Within B3LYP-D4/C-PCM with no outer waters, [Fe(OH)4]²⁻ dissolved in water (tetrahedral, quintet) is found to have a bond length R(Fe–OH) of 2.023 Å. a (001)-oriented SrRuO3/P4mm-KNbO3/SrRuO3 heterostructure with SrO-terminated electrodes under short-circuit boundary conditions (film: 17 cation layers, termination: NbO2, electrodes: SrRuO3 (cubic perovskite) strained to the film, model: abrupt single-domain) was studied in TASK on r2SCAN+rVV10 geometries (remark: the same calculation in HSE06 missed its lab check; carriers spilled into the film in r2SCAN+rVV10, so barriers and fields reflect a pinned band edge, not the interface), where its conduction-band offset from the electrode Fermi level (P away from the interface) equals 0.21 eV, its electron barrier height for polarization directed toward the interface equals -0.53 eV, its hole barrier Φh at the interface with negative bound polarization charge equals 2.22 eV and its Φp (P pointing toward the interface) equals 2.97 eV. gaseous PtI3 (name: platinum triiodide) was studied in CCSD(T)//ωB97X-D3(BJ) (remark: not checked against measurements; probably a little low, as the bonds to iodine come out too short), where its vertical electron affinity (VEA) equals 3.66 eV. Within HISS, the F_O defect in a-In-Ga-Zn-O with a cation ratio of In:Ga:Zn = 1:4:1 (on a threefold-coordinated O site with Ga neighbors at 1.80, 1.81 and 2.03 Å in the pristine host) (remark: a learned potential made the glass; not checked against measurements; one site in one model) is found to have a reaction energy ΔE for V_O (charge 0) + ½F2 → filled site (charge +1) with EF at the conduction band minimum (negative if favourable) of -3.51 eV and a reaction energy ΔE for V_O (charge +2) + ½F2 → filled site (charge +1) with EF at the conduction band minimum (negative if favourable) of -6.82 eV.